Computed values

Crystal  Space group  System  Theory  Remark  Result
elementary step SiH₃N(CH₃)₂* → SiH₂N(CH₃)₂* + H* on the F-precovered (5.1 per nm²) Si-terminated PtSi(011) surface, axes b < a < c  -  supercell area of 1.58 nm²  rev-vdW-DF2  this method missed its lab check on clean surfaces' barriers; the surface itself rearranges; the layer rearranges into a higher form than its reference, and a lower one may exist; any barrier to entering the layer is left out; DFT didn't follow the whole path  transition-state energy referenced to the vapor-phase reactant -0.30 eV
MoCl₅ adsorbed on hydroxylated wurtzite ZnO(0001) with 5.6 bridging OH per nm²  -  coverage 0.92 per nm², reacted: split into MoCl4 (on O and Zn) and Cl (on Zn), 1 Mo-Cl bond opened  r2SCAN+rVV10  not checked against measurements; the slab has an unscreened polarization field; other products may be lower  ΔE_ads, reactive, from the gas phase (exothermic < 0) -5.27 eV
clean monoclinic HfO₂(1̄11) slab  -  C atom (in C6H18N3Sn; bonded to 3 H and N; C-N 1.47 Å; one of 5 alike) of the adsorbed product of the step Sn(NMe2)4 → Sn(NMe2)3* + NMe2*, surface coverage 0.76 nm⁻²  HSE06 ΔSCF on r2SCAN+rVV10 geometries  its lab check passed, but had no case like this; the product may have lower forms  BE(C 1s) relative to E_vac of the surface prior to adsorption (single-line experimental calibration) 291.22 eV
Mn_5/β-Si₃N₄(0001) (bare surface)  -  lowest total energy among the structures sampled, no cluster-surface reaction  rev-vdW-DF2  the same calculation in r2SCAN+rVV10 missed its lab check; the surface is metastable, as it has a lower form  energy per atom to break the cluster up completely into isolated adatoms on the surface -0.44 eV; energy released per atom on forming the adsorbed cluster from free gas-phase atoms (positive if exothermic) 3.81 eV; splitting energy into 3-atom + 2-atom adsorbed clusters -0.15 eV
amorphous Ga-Zn oxide (Ga:Zn = 5:1)  -  Ga atom (bonded to 4 O at 1.85 to 1.87 Å), defect-free, quenched sample 5  HSE06 on r2SCAN geometries  such values missed their lab check; a learned potential made the glass  ⁷¹Ga quadrupolar coupling constant C_Q -17.6 MHz
normal near-interface Hf-O bond in the o-Hf₀.₅Zr₀.₅O₂(100) on a-SiO₂ system  -  0.2 Å into the orthorhombic Hf0.5Zr0.5O2 from interface 1, total charge 0, reaction: among the atoms of Hf-O + HF, a step that breaks Zr-O, Hf-O, Hf-O, Hf-O, Si-O and F-H and forms Zr-O, Hf-O, Hf-O, Si-F and O-H  r2SCAN + harmonic transition-state theory  one path at one site in one model; a more direct path may be much lower; an end point may not be fully relaxed; the path dips below its end; only H's modes are counted, with one too many at the saddle; no tunnelling; not checked against measurements  hydrogen/deuterium rate ratio of the back reaction at 125 °C 2.3; hydrogen/deuterium rate ratio of the back reaction at 400 °C 1.7
zircon (ZrSiO₄)  -  P-vacancy pair (P_Si–Vac_Zr), charge 0, spin 1/2, about C1 symmetry, nucleus: Zr with 8 O at 1.97 to 2.38 Å, 2.38 Å from the atom with the most spin  DD-PBE0 on HSE06 geometries  this charge is never the stable one  e²qQ/h (⁹¹Zr) -49.4 MHz; net unpaired spin inside the atomic Voronoi polyhedron -0.009 electrons
reduced-density amorphous InGaZnO₄ (ρ = 5.24 g cm⁻³)  -  O atom (bonded to 1 In, 1 Ga and 1 Zn; 3.07 Å from the defect) at an O vacancy with one H 2.6 Å away (charge -1; as H on metal; the missing O was bonded to 2 In and 2 Zn; the metals nearest to the vacant site are In at 1.6 Å, In at 2.0 Å, Zn at 2.2 Å, Zn at 2.3 Å and Ga at 3.4 Å)  r2SCAN  not checked against measurements; a learned potential made the glass; metals trap two of the electrons, and in HSE06 such forms are almost never as stable as charge +1; without the cell's charged background, about 0.2 eV higher per unit of positive charge; with the core hole its sign may differ  ΔE_B(O 1s, initial state) with respect to the pristine-film O average -0.55 eV; O 1s binding energy shift in the initial-state approximation, relative to the same atom without the defect -0.04 eV
Cl diffusion along the Σ5 (001) twist grain boundary in fcc Ir  -  -  RPBE  the same calculation in r2SCAN missed its lab check  E(substitutional Cl) − E(most stable Cl state there) 0.30 eV; excess energy of the Cl_Ir–V_Ir defect complex over the most favorable Cl state there 0.00 eV; interstitial or interstitialcy Cl defect energy, with the most stable Cl state there as zero 1.94 eV
Ge dissolved interstitially in a-Si:H with 10% H  -  lowest-energy site per supercell, averaged over supercells  r2SCAN  not checked against measurements; a learned potential made the glass; charge or spin leaves the guest in some cells; a charge between them is left out, as it didn't stay on the guest  transition level ε(2+/0) measured from the VBM 0.15 eV
interstitial H atom close to the interface of amorphous HfO₂ with single-layer WS₂  -  depth 0.4 Å in 1L-WS₂ (from interface 2), 1 O neighbours at q = +1, 1 Hf neighbours at q = -1  HSE06+D3(BJ)  one site in one model; one charge is only metastable; this method missed its lab check; includes rebonding  1D configuration coordinate offset ΔQ, charge states +1/-1 10.7 amu^½ Å
a free-standing (001) film of 6 cation layers cut from monoclinic (P21/c) ZrO2  -  2×1 cell, bare, doped with 1 La for Zr and 1 F for O per 54 Å² cell, dopants in the outermost cation layer  PBEsol on r2SCAN+rVV10 geometries  the same calculation in r2SCAN+rVV10 missed its lab check  ΔE_seg referenced to the film's central layers (negative if exothermic) -1.612 eV per La
hydroxylated rutile SnO₂(110) with terminal OH groups at 4.7 per nm² and bridging OH groups at 4.7 per nm²  -  surface O atom (bonded to 2 Sn, and to Ga of the adsorbate; 0.7 Å below the adsorbate-free surface's top heavy atom) beside the adsorbed product of the step O-H* + GaEt3 → O-GaEt2* + C2H6, surface coverage 0.78 nm⁻²  HSE06 ΔSCF on r2SCAN+rVV10 geometries  its lab check passed, but had no case like this; the product may have lower forms  BE(O 1s) relative to E_vac of the surface prior to adsorption (single-line experimental calibration) 536.02 eV; O 1s chemical shift referenced to the substrate's own O 1s line -0.02 eV
gaseous MoO2H(iPr-amd)  -  name: (N,N'-diisopropylacetamidinato)hydridodioxomolybdenum  G0W0@ωB97X-D3(BJ)//ωB97X-D3(BJ)  not checked against measurements  binding energy of occupied level 19, counted from the highest, with levels of like energy grouped 15.9 eV; binding energy of occupied level 20, counted from the highest, with levels of like energy grouped 16.9 eV; binding energy of occupied level 21, counted from the highest, with levels of like energy grouped 17.4 eV; binding energy of occupied level 22, counted from the highest, with levels of like energy grouped 18.1 eV; binding energy of occupied level 23, counted from the highest, with levels of like energy grouped 19.3 eV; binding energy of occupied level 24, counted from the highest, with levels of like energy grouped 20.7 eV
the aqueous oxidation of the Ga-P bond of Ga(OH)2(H2O)-PH2 (a cluster model of GaP) by H2O2  -  4 further explicit waters, etchant at 1 mol/L, multistep oxidation  B3LYP-D4/C-PCM  this method missed its lab check; the metal has fewer neighbors than in many solids, so may react far more easily than its film; the metal may hold too few waters; ωB97M-V's barriers on metals are below measured ones  G(top) − G(bottom) at 25 °C for the two points that set the ωB97M-V barrier 84.9 kJ mol⁻¹
zircon-type hafnium silicate  -  Ni replacing Hf (Ni_Hf), charge 0, spin 1, about C1 symmetry, nucleus: O with 1 Si at 1.61 Å, 1 Ni at 2.05 Å and 1 Hf at 2.21 Å, 2.05 Å from the atom with the most spin  HSE06  -  principal component of A(¹⁷O) with the smallest absolute value -20.7 MHz; oxygen-17 hyperfine interaction tensor eigenvalue with the middle absolute value -20.7 MHz; largest-magnitude principal value of the ¹⁷O hyperfine tensor -31.4 MHz; A_iso^core(¹⁷O) 1.83 MHz
conversion of adsorbed Al(CH₃)₃ and adsorbed RuF₅ into adsorbed Al(CH₃)₃F and adsorbed RuF₄ on Al/Ru-terminated RuAl(110)  -  -  optB88-vdW//rev-vdW-DF2  this method puts whole depositions too far uphill; a bond is so stretched that an adsorbate may be little more than its pieces  reaction energy with each species adsorbed separately -0.95 eV
diamond cubic Si  Fd-3m  Bi on Si's site next to Pt on Si's site, charge 0, spin 1/2, about Cs symmetry, nucleus: Si with 3 Si at 2.34 Å and 1 Bi at 2.62 Å, 4.34 Å from the atom with the most spin, mean of 2 alike  HSE06  the ground state is unsure; the isotropic part lacks core polarization  smallest-magnitude principal value of the ²⁹Si hyperfine tensor -3.71 MHz; ²⁹Si hyperfine parameter A_2 (principal values ordered by magnitude) -4.77 MHz; largest-magnitude principal component of A(²⁹Si) -17.3 MHz
amorphous In-Zn oxide (In:Zn = 2:1)  -  O atom (of a hydroxyl; neighbours In at 2.13 Å (which has 6 O), In at 2.16 Å (6 O); H at 0.992 Å; 0.99 Å from the defect) at interstitial H (charge +1; as a hydroxyl; nearest metals In at 2.6 Å, In at 2.7 Å, In at 3.0 Å, In at 3.1 Å and In at 3.1 Å)  LAK ΔSCF on r2SCAN geometries  a learned potential made the glass; includes a lasting rearrangement of the glass; without the cell's charged background, about 0.2 eV higher per unit of positive charge  O 1s core-level shift (CLS) from the mean O binding energy in the pristine film 1.02 eV
wurtzite GaN with Fe on 16.7% of the cation sites  -  stress-free, one quasi-random Ga40Fe8N48 cell, single domain  r2SCAN+rVV10  an electronic state is unsure  clamped-ion term e33^(0) -1.00 C m⁻²; e33 (internal-strain contribution) 1.78 C m⁻²; clamped-ion elastic stiffness C33 443 GPa
an O vacancy near the interface of amorphous SiO2 on monolayer MoS2  -  7.3 Å into the amorphous SiO2 from interface 2, at a site bonded to 2 Si  r2SCAN+rVV10  one site in one model; one charge is only metastable; not converged with the cell's size; the same calculation in HSE06 missed its lab check  ε(+2/0) − E_VBM (monolayer MoS₂) -0.11 eV
hydroxylated monoclinic ZrO₂(1̄11) surface (4.5 bridging OH/nm²)  -  surface Zr atom (bonded to 6 O, and to O of the adsorbate; 1.6 Å below the adsorbate-free surface's top heavy atom) beside intact adsorbed CO2, surface coverage 0.75 nm⁻²  r2SCAN ΔSCF on r2SCAN+rVV10 geometries  its lab check passed, but had no case like this; its calibration, in a metal, may not carry over; a bond of the surface opens; less sure for a transition metal in a compound  BE(Zr 3d5/2) relative to E_vac of the surface prior to adsorption (single-line experimental calibration) 186.18 eV
solid Al3Dy(Me)12  -  molecular crystal, space group P21/c, 8 formula units per primitive cell  rev-vdW-DF2  -  Al-C bond length (avg.) 2.040 Å; Dy-C bond length (avg.) 2.509 Å; mean bridged Al-Dy distance 3.057 Å; shortest intermolecular H···H distance 2.16 Å; shortest intermolecular carbon–hydrogen contact distance 2.83 Å; shortest intermolecular C···C distance 3.59 Å
argutite (germanium dioxide)  -  Zn replacing Ge (Zn_Ge), net spin moment: 1 μB for charge -1, 0 μB for charge -2  HSE06  from an extrapolated curve; such barriers missed their lab check, and real ones can be far lower  ΔE_b for hole capture, q = -2 (classical, from potential energy curves along the configuration coordinate) 0.04 eV